DFT results

DFT-r2SCAN gives orthorhombic EuMgGe (space group Pnma, no. 62) a field gradient Vzz (Eu) of 6.81 ×10²¹ V/m², a field gradient's asymmetry (Eu) of 0.25, a quadrupole coupling size (Eu) of 149 MHz, a highest NQR line (Eu) of 44.0 MHz, a field gradient Vzz (Mg) of 0.62 ×10²¹ V/m² and a field gradient's asymmetry (Mg) of 0.36.

DFT-r2SCAN predicts that cubic Zr$_4$MoNi (space group F$\bar{4}$3m, no. 216) has an electrons per atom (filled shells, Zr 4d) of 3.0, a band centre from the Fermi level (filled shells, Zr 4d) of -1.64 eV, an electrons per atom (filled shells, Mo 4d) of 5.4, a band centre from the Fermi level (filled shells, Mo 4d) of -1.58 eV, an electrons per atom (filled shells, Ni 3d) of 8.8 and a band centre from the Fermi level (filled shells, Ni 3d) of -2.58 eV.

DFT-r2SCAN predicts that tetragonal Sr$_3$YMg$_4$ (space group P4/mmm, no. 123) has a plasma frequency of 3.44 eV, a rms Fermi velocity of 4.35 ×10⁵ m/s, a resistivity times mean free path of 19.5 ×10⁻¹⁶ Ω m², a lowest plasma frequency of 2.86 eV, a highest plasma frequency of 3.69 eV and a resistivity times mean free path along best axis of 17.6 ×10⁻¹⁶ Ω m².

r2SCAN+rVV10 predicts that tetragonal Tl$_3$ZnBr$_5$ (space group I4/mcm, no. 140) has a hole mass (in the ab plane) of 1.2 m_e and a hole mass (along c) of 10 m_e.

r2SCAN+rVV10 predicts that monoclinic C$_8$H$_{17}$BrN$_2$ (space group P2$_1$, no. 4) has a mean Bader charge (C) of 0.23 e, a mean Bader charge (H) of 0.06 e, a mean Bader charge (N) of -1.02 e and a mean Bader charge (Br) of -0.77 e.

DFT-r2SCAN predicts that orthorhombic Ba$_3$Mg$_4$Au$_4$ (space group Immm, no. 71) (remark: metallic, and in good metals electrons carry most of the heat) has a bulk over shear modulus of 2.39, a longitudinal sound speed of 3.00 km/s, a transverse sound speed of 1.56 km/s, a mean sound speed of 1.74 km/s, a Debye temperature of 173 K and a minimum lattice thermal conductivity of 0.38 W/(m K).

DFT-r2SCAN predicts that tetragonal Ta$_2$RuPtSn$_2$ (space group I$\bar{4}$2d, no. 122) has a quadrupole coupling size (Ru) of 11.6 MHz, a highest NQR line (Ru) of 3.48 MHz, a field gradient Vzz (Sn) of -6.21 ×10²¹ V/m² and a field gradient's asymmetry (Sn) of 0.80.

DFT-r2SCAN predicts that NbPtGe (space group P-62m) has an energy of formation of -0.54 eV/atom.